At the DD-r²SCAN level, a C-on-O substitution adjacent to a Sn-on-Hf substitution in m-HfO2 (O site, CN = 4 (Hf), d_avg = 2.20 Å, M = 2 μB (q = 0), 1 μB (q = -1), metastable at q = 0) (remark: one charge is never the lowest (negative U); the host also self-traps holes; such values missed their lab check) shows a full width at half maximum of the emission band at 0 K for hole capture at charge -1 of 0.50 eV.
According to HSE06 hybrid DFT, interstitial Ta in wurtzite GaN in P63mc (net spin 0 μB at charge +3 and 1 μB at charge +2) (remark: the same atoms are lower as another defect; such values missed their lab check) has a full width at half maximum of the emission band at 0 K for hole capture at charge +2 of 0.32 eV.
At the HISS level, a Ga-on-Al substitution adjacent to a vacant O site in corundum (Al2O3) (total magnetization (μB): 1 for q = +1, 0 for q = 0) (remark: one charge is never the lowest (negative U); such values missed their lab check) shows a full width at half maximum of the emission band at 0 K for electron capture at charge +1 of 0.66 eV and a full width at half maximum of the emission band at 0 K for hole capture at charge 0 of 0.66 eV.
According to DD-r²SCAN, a substitutional O atom adjacent to a single vacancy in diamond (C) (total magnetization (μB): 2 for q = 0, 3 for q = -1) (remark: the spin is unsure; such values missed their lab check) has a full width at half maximum of the emission band at 0 K for hole capture at charge -1 of 0.29 eV.
According to HISS, B on Ge's site next to a vacancy of Ge in diamond-cubic Ge in Fd-3m (net spin 0 μB at charge -1 and 1 μB at charge -2) (remark: the spin is unsure; the pair isn't bound at some charges; such values missed their lab check) has a full width at half maximum of the emission band at 0 K for electron capture at charge -1 of 0.09 eV and a full width at half maximum of the emission band at 0 K for hole capture at charge -2 of 0.06 eV.
At the HSE06 hybrid DFT level, a substitutional Zn atom adjacent to interstitial C in Si (total magnetization (μB): 1 for q = +1, 0 for q = 0) (remark: it has rearranged away from the named sites; the same atoms are lower as another defect; such values missed their lab check) shows a full width at half maximum of the emission band at 0 K for electron capture at charge +1 of 0.12 eV.
According to HISS, Si on C's site next to interstitial O in 4H-SiC in P63mc (on the hexagonal site of C, net spin 1 μB at charge -1 and 0 μB at charge -2) (remark: one charge is never the lowest (negative U); such values missed their lab check) has a full width at half maximum of the emission band at 0 K for hole capture at charge -2 of 0.44 eV.
According to HISS, a Cr-on-Al substitution in AlAs (total magnetization (μB): 2 for q = +1, 3 for q = 0) (remark: may be a broken-symmetry spin state; such values missed their lab check) has a full width at half maximum of the emission band at 0 K for electron capture at charge +1 of 0.15 eV.
According to DD-r²SCAN, Cu on Ti's site in rutile TiO2 in P42/mnm (net spin 2 μB at charge -1 and 1 μB at charge -2) (remark: depends on the cell's size; such values missed their lab check) has a full width at half maximum of the emission band at 0 K for electron capture at charge -1 of 0.44 eV.
According to DD-r²SCAN, B on Si's site next to Si on N's site in beta-Si3N4 in P63/m (on the N site with 3 Si neighbours at a mean 1.74 Å, net spin 1 μB at charge -1 and 0 μB at charge -2, in a metastable form at charge -1) (remark: one charge is never the lowest (negative U); the same atoms are lower as another defect; such values missed their lab check) has a full width at half maximum of the emission band at 0 K for electron capture at charge -1 of 0.51 eV and a full width at half maximum of the emission band at 0 K for hole capture at charge -2 of 0.52 eV.
According to DD-r²SCAN, a vacant O site in rhombohedral perovskite LaAlO3 (total magnetization (μB): 0 for q = +2, 1 for q = +1) (remark: such values missed their lab check) has a full width at half maximum of the emission band at 0 K for electron capture at charge +2 of 0.56 eV and a full width at half maximum of the emission band at 0 K for hole capture at charge +1 of 0.55 eV.
According to DD-r²SCAN, a Zn-on-Ga substitution in beta-Ga2O3 (Ga site, CN = 4 (O), d_avg = 1.84 Å, M = 1 μB (q = 0), 0 μB (q = -1), metastable at q = -1) (remark: such values missed their lab check) has a full width at half maximum of the emission band at 0 K for electron capture at charge 0 of 0.59 eV.
According to DD-r²SCAN, the O self-interstitial in hexagonal La2O3 in P-3m1, No. 164 (total spin moment of 0 μB in the 0 charge state and 1 μB in the -1 charge state, with a metastable structure in the -1 charge state) (remark: one charge is never the lowest (negative U); the host also self-traps holes; such values missed their lab check) has a full width at half maximum of the emission band at 0 K for hole capture at charge -1 of 0.49 eV.
According to HISS, an Au-on-Ga substitution in GaAs (total magnetization (μB): 2 for q = 0, 1 for q = -1) (remark: the spin is unsure; such values missed their lab check) has a full width at half maximum of the emission band at 0 K for electron capture at charge 0 of 0.10 eV and a full width at half maximum of the emission band at 0 K for hole capture at charge -1 of 0.10 eV.
At the HISS level, interstitial N in wurtzite AlN in P63mc (net spin 1 μB at charge -2 and 0 μB at charge -3) (remark: one charge is never the lowest (negative U); such values missed their lab check) shows a full width at half maximum of the emission band at 0 K for hole capture at charge -3 of 0.65 eV.
At the DD-r²SCAN level, a vacant N site in hexagonal BN (total magnetization (μB): 1 for q = 0, 0 for q = -1) (remark: such values missed their lab check) shows a full width at half maximum of the emission band at 0 K for electron capture at charge 0 of 0.46 eV and a full width at half maximum of the emission band at 0 K for hole capture at charge -1 of 0.55 eV.
At the DD-r²SCAN level, Ga on Hf's site next to a vacancy of O in HfZrO4 in Pc (on the O site with 2 Hf + 1 Zr neighbours at a mean 2.11 Å, net spin 1 μB at charge 0 and 0 μB at charge -1) (remark: one charge is never the lowest (negative U); one vibration describes it poorly; the host also self-traps holes; such values missed their lab check) shows a full width at half maximum of the emission band at 0 K for hole capture at charge -1 of 0.47 eV.
At the DD-r²SCAN level, Co on Sn's site in rutile SnO2 in P42/mnm (net spin 2 μB at charge +1 and 1 μB at charge 0) (remark: the spin is unsure; such values missed their lab check) shows a full width at half maximum of the emission band at 0 K for electron capture at charge +1 of 0.43 eV.
According to HSE06 hybrid DFT, an Ag-on-Zr substitution in monoclinic ZrO2 in P21/c, No. 14 (total magnetization (μB): 0 for q = -1, 1 for q = -2) (remark: the host also self-traps holes; such values missed their lab check) has a full width at half maximum of the emission band at 0 K for hole capture at charge -2 of 0.49 eV.
According to DD-r²SCAN, a Mg-on-Cu substitution in cuprite Cu2O (total spin moment of 1 μB in the 0 charge state and 0 μB in the -1 charge state, with a metastable structure in the 0 charge state) (remark: such values missed their lab check) has a full width at half maximum of the emission band at 0 K for electron capture at charge 0 of 0.14 eV and a full width at half maximum of the emission band at 0 K for hole capture at charge -1 of 0.15 eV.
At the HSE06 hybrid DFT level, P on Ga's site in zinc-blende GaP in F-43m (net spin 0 μB at charge 0 and 1 μB at charge -1) (remark: such values missed their lab check) shows a full width at half maximum of the emission band at 0 K for hole capture at charge -1 of 0.20 eV.
At the HSE06 hybrid DFT level, a Bi-on-In substitution in InP (total magnetization (μB): 1 for q = +1, 0 for q = 0) (remark: such values missed their lab check) shows a full width at half maximum of the emission band at 0 K for electron capture at charge +1 of 0.15 eV and a full width at half maximum of the emission band at 0 K for hole capture at charge 0 of 0.14 eV.
At the r2SCAN meta-GGA level, Sb on Hf's site in HfSiO4 in I41/amd (net spin 0 μB at charge +1 and 1 μB at charge 0) (remark: one charge is never the lowest (negative U); such values missed their lab check) shows a full width at half maximum of the emission band at 0 K for electron capture at charge +1 of 0.69 eV and a full width at half maximum of the emission band at 0 K for hole capture at charge 0 of 0.61 eV.
At the HISS level, an As-on-Si substitution adjacent to a C-on-O substitution in low quartz (SiO2) (total magnetization (μB): 1 for q = 0, 0 for q = -1) (remark: it has rearranged away from the named sites; such values missed their lab check) shows a full width at half maximum of the emission band at 0 K for electron capture at charge 0 of 0.64 eV and a full width at half maximum of the emission band at 0 K for hole capture at charge -1 of 0.64 eV.